First-principles data

Ag1 Fe2 Ge1 (P-3) / r2SCAN meta-GGA / crystal density 8.50 g/cm^3 / energy relative to the most stable decomposition products 38 meV per atom / energy of cohesion 4.03 eV/atom / total density of states (TDOS) at EF 0.39 per eV per atom
Al1 Ba2 Mn1 N3 (P-1) / r2SCAN meta-GGA / crystal density 5.20 g/cm^3 / energy of cohesion 4.45 eV/atom
C1 Ca1 O3 (R3m) / r2SCAN meta-GGA / crystal density 2.93 g/cm^3 / energy relative to the most stable decomposition products 55 meV per atom / energy of cohesion 6.02 eV/atom [measured: C1 Ca1 O3 (R-3c): cohesive energy 2849.3 kJ/mol (298.15 K, enthalpy of atomisation at 298 K); C1 Ca1 O3 (calcite, R-3c): density 2.712 g/cm³]
Be5 P3 (I-4m2) / r²SCAN+rVV10 / crystal density 2.27 g/cm^3 / energy relative to the most stable decomposition products 184 meV per atom / energy of cohesion 3.89 eV/atom / total density of states (TDOS) at EF 0.27 per eV per atom
Co3 Si1 (Cmcm) / r2SCAN meta-GGA / crystal density 8.11 g/cm^3 / energy relative to the most stable decomposition products 11 meV per atom / energy of cohesion 4.94 eV/atom / total density of states (TDOS) at EF 0.47 per eV per atom
In3MoO6 (Ia-3) / r²SCAN+U / crystal density 6.89 g/cm^3 / energy relative to the most stable decomposition products -10 meV per atom
Fe1 Hf1 Mn1 N3 (Pmn2_1) / r2SCAN meta-GGA / crystal density 7.92 g/cm^3 / energy relative to the most stable decomposition products 79 meV per atom / energy of cohesion 5.65 eV/atom
Co1 Cu1 F7 Sc1 (P2_1/c) / r²SCAN+U / crystal density 4.05 g/cm^3 / energy relative to the most stable decomposition products 24 meV per atom